DFT results

Crystal & System & Functional & Remark & Result \\
\hline
α-cristobalite SiO2(101) with 4.9 single silanols per nm² & reaction O-SiH(NMe2)2* + O → O-Si(NMe2)2* + OH (hydrogen abstraction by a radical; following O-H* + SiH(NMe2)3 → O-SiH(NMe2)2* + HNMe2; the grafted Si is bonded to one O of the surface), 1.63 nm² cell & r2SCAN+rVV10 & not checked against measurements; other bonds change too & overall reaction energy, from separated reactants to separated products -0.89 eV \\
amorphous TiO2 & reaction Ti-O + H2 → Ti-H + H-O of one molecule with one Ti-O bond, at one 2.22 Å bond picked as typical, with the attacked Ti bonded to 6 O, and the leaving O to 4 Ti at angles of 101°, 109° and 141° to the bond & rev-vdW-DF2 on r2SCAN+rVV10 geometries & the same calculation in r2SCAN+rVV10 missed its lab check on reaction energies; a learned potential made the glass; other bonds change too; the search is unsure in glasses with a metal; reducing the cations instead may be far more favourable; includes a lasting rearrangement of the glass & energy of reaction from the separated gas molecule and glass, negative when energetically favored 1.80 eV \\
cyclo[CH(SiCl$_2$)CHCHCHCH]* → cyclo[CH(SiCl)CHCHCHCH]* + Cl* on the Si-terminated (10$\bar{1}$2) surface of TaSi$_2$ & - & rev-vdW-DF2 & not checked against measurements & ΔE$_{rxn}$ (species adsorbed separately) -0.17 eV \\
bond scission of adsorbed CH$_3$O that gives CH$_3$* and O* on molybdenum (110) & - & rev-vdW-DF2 & not checked against measurements & ΔE$_{rxn}$ (species adsorbed separately) -1.51 eV \\
the reaction CH3CCH* → CH2CCH* + H* on Rh(211) & - & RPBE//rev-vdW-DF2 & not checked against measurements & ΔE$_{rxn}$ (species adsorbed separately) 0.10 eV \\
H atom transfer from adsorbed CH$_2$ to the Si-terminated (112) surface of tetragonal MoSi$_2$, leaving CH* & - & RPBE//rev-vdW-DF2 & not checked against measurements; the surface itself rearranges & ΔE$_{rxn}$ (species adsorbed separately) -0.26 eV \\
elementary step CCCHCHCCC* + * → CCHCHCC* + C2* on Ru(0001) & - & rev-vdW-DF2 & not checked against measurements & ΔE$_{rxn}$ (species adsorbed separately) -0.08 eV \\
decomposition of surface-bound C$_2$H$_2$ to 2 surface-bound CH fragments on nitrogen/titanium-terminated TiN(100) & - & optB88-vdW//rev-vdW-DF2 & not checked against measurements & ΔE$_{rxn}$ (species adsorbed separately) 1.06 eV \\
a-HfO$_2$ (6.7 OH/nm²) & reaction MoCl5 → MoCl4* + Cl* at a full inhibitor layer of acetylacetone (enol) (bound by Hacac + OH* → C5H7O2* + H2O; 3.3 per nm²), less one molecule per cell,, surface cell area 1.19 nm² & optB88-vdW//r2SCAN+rVV10 & not checked against measurements; one patch of a glass that a learned potential made; other bonds change too & reaction energy to the adsorbed products, relative to the separated reactants -1.78 eV \\
reaction Al(CH3CH(CH3)O)(N(CH3)2)2* → Al(CH3CH(CH3)O)(N(CH3)2)* + N(CH3)2* on Al-terminated Al3Ti(110) & - & rev-vdW-DF2 & this method puts whole depositions too far uphill & ΔE$_{rxn}$ (species adsorbed separately) -0.04 eV \\
silicon (100) surface in the 2×1 reconstruction with one fluorine atom at each end of every dimer & etch step (*Si)SiF3 + HCl(g) → *SiH + SiClF3(g) (HCl breaking the last Si-Si back bond; once the site has reacted with 2 F2), cell area 1.18 nm² & HSE06-D3(BJ)//r2SCAN+rVV10 & not checked against measurements; may include the relief of strain in an etched pit & energy of the separated products relative to the separated reactants -0.93 eV; relative energy of the adsorbed product state (separated reactants = 0) -1.34 eV; desorption energy E$_{des}$ of the volatile product 0.41 eV \\
*Si$_3$H$_8$ decomposition to *SiH$_3$SiH$_2$ + *SiH$_3$ over the Ni/Si-terminated (010) facet of NiSi (lattice constants b < a < c) & - & RPBE//rev-vdW-DF2 & not checked against measurements; an adsorbate has partly split; a pose with a barely broken bond is lower & ΔE$_{rxn}$ (species adsorbed separately) -0.60 eV \\
CH$_2$NH* → CH$_2$* + NH* on Hf/N-terminated HfN(100) & - & RPBE//rev-vdW-DF2 & not checked against measurements; the program warned about an electronic state & ΔE$_{rxn}$ (species adsorbed separately) 0.37 eV \\
transfer of one N(CH$_3$)$_2$ ligand from adsorbed W(N(CH$_3$)$_2$)2 to the W(110) surface (leaving adsorbed W(N(CH$_3$)$_2$)) & - & optB88-vdW//rev-vdW-DF2 & this method puts whole depositions too far uphill & ΔE$_{rxn}$ (species adsorbed separately) 0.90 eV \\
H/Ge(100)-(2×1) at one H per dimer atom & reaction Ge2H6 → GeH3* + GeH3*, surface cell area 1.28 nm² & optB88-vdW//r2SCAN+rVV10 & not checked against measurements & reaction energy to the adsorbed products, relative to the separated reactants -0.37 eV \\
surface reaction CH$_2$CH(ads) + O(ads) → CH$_2$C(ads) + OH(ads) on Cu(111) & - & optB88-vdW//rev-vdW-DF2 & not checked against measurements & ΔE$_{rxn}$ (species adsorbed separately) -0.22 eV \\
reaction Mo((CH3)3CN)2(N(CH3)2)2* + H* → Mo((CH3)3CN)2(N(CH3)2)* + HN(CH3)2* on Si-terminated Mo3Si(110) & - & RPBE//rev-vdW-DF2 & this method puts whole depositions too far uphill & ΔE$_{rxn}$ (species adsorbed separately) -1.48 eV \\
bond scission of adsorbed CH$_3$CH(C)NCHCNCCH$_2$ that gives CH$_3$CH(C)NCHCNCCH* and H* on nickel (111) & - & rev-vdW-DF2 & not checked against measurements & ΔE$_{rxn}$ (species adsorbed separately) -0.12 eV \\
surface reaction Co(CH$_2$CHCH$_2$)(ads) + O(ads) → Co(CH$_2$CHCH)(ads) + OH(ads) on Co(0001) & - & r2SCAN+rVV10//rev-vdW-DF2 & this method puts whole depositions too far uphill & ΔE$_{rxn}$ (species adsorbed separately) -0.12 eV \\
the reaction Cu(P(CH3)3)(acac)* → Cu(acac)* + P(CH3)3* on Al-terminated θ-CuAl2(001) & acac: acetylacetonate & RPBE//rev-vdW-DF2 & this method puts whole depositions too far uphill; a bond is so stretched that an adsorbate may be little more than its pieces; the surface itself rearranges & ΔE$_{rxn}$ (species adsorbed separately) 0.08 eV \\
bond scission of adsorbed NH$_2$NH that gives NH$_2$N* and H* on iridium (211) & - & RPBE//rev-vdW-DF2 & not checked against measurements & ΔE$_{rxn}$ (species adsorbed separately) -0.53 eV \\
a-Al$_2$O$_3$ with 7.2 F atoms/nm² & etch step *AlF + HCl(g) → *AlF-Cl + H (on 1 O) (HCl splitting its H-Cl bond), at a site with one Al that starts bonded to F at 1.78, O at 1.80, O at 1.88, O at 1.88 and O at 1.88 Å, 1.11 nm² cell & RPBE//r2SCAN+rVV10 & not checked against measurements; a surface atom is also pulled from its site; one patch of a glass that a learned potential made; one site of one small amorphous model; the surface is metastable, as it has a lower form & E(product) − E(separated reactants) -0.97 eV \\